Q: What does SCAN+rVV10 give for the (100) KAuTe2 surface (space group P4/mbm) (8.0 Å film)?
A: The ionization energy is 5.52 eV.

Q: What does r2SCAN+D3(BJ)+SOC give for a two-dimensional (2D) nanosheet of Bi5SbS3Te6 (space group Cm) (1 layer) (remark: doubtful)?
A: The ionization energy is 5.22 eV.

Q: What does HSE06 hybrid DFT give for the (100) Na2SrCoO4 surface (space group I-4) (5.7 Å film)?
A: The ionization energy is 6.20 eV.

Q: What does optB88-vdW give for the (010) CsHgFCl2 surface (space group P21/m) (4.5 Å film) (remark: doubtful: the cells may differ in a second way, such as a distortion that only some of them made, so their differences needn't come from the stated change)?
A: The ionization energy is 6.59 eV.

Q: What does r2SCAN meta-GGA give for the (11-20) SrInAlGe2 surface (space group P3m1) (6.5 Å film)?
A: The ionization energy is 3.99 eV.

Q: What does rev-vdW-DF2 give for a sheet of ZrS2IBr (space group P-1) (1 layer)?
A: The ionization energy is 6.29 eV.

Q: What does r2SCAN+rVV10 give for a two-dimensional (2D) nanosheet of PdSnSe4 (space group P2/m) (3 layers)?
A: The ionization energy is 5.61 eV.

Q: What does LAK give for the (010) surface of Mg3S2Se (space group Cc) (18.3 Å film)?
A: The ionization energy is 6.62 eV.

Task: estimate the HSE03 result for a (001) slab of KAuCl4 (potassium tetrachloroaurate) (space group P21/c) (18.1 Å film).
Answer: ionization energy 7.30 eV

Task: estimate the GGA-PBEsol result for the (11-20) BaCa2Br6 surface (space group P-31m) (3.7 Å film).
Answer: ionization energy 6.75 eV

Q: What does SOGGA give for the (010) Cs2Li3Br5 surface (space group C2/m) (4.3 Å film)?
A: The ionization energy is 6.42 eV.

Task: estimate the HSE12 result for a sheet of RuI3 (remark: doubtful).
Answer: ionization energy 6.30 eV

Q: What does r2SCAN+rVV10 give for a two-dimensional (2D) nanosheet of SrGe2P2 (space group R-3m) (1 layer)?
A: The ionization energy is 4.89 eV.

Task: estimate the r2SCAN meta-GGA result for the (110) Pb2SSe surface (space group P4/nmm) (12.3 Å film).
Answer: ionization energy 4.61 eV

Q: What does N12 give for the (010) CdGePAs surface (space group Cc) (12.4 Å film)?
A: The ionization energy is 4.93 eV.

Task: estimate the WC result for the (010) KAuSe surface (space group Cmcm) (12.2 Å film).
Answer: ionization energy 4.42 eV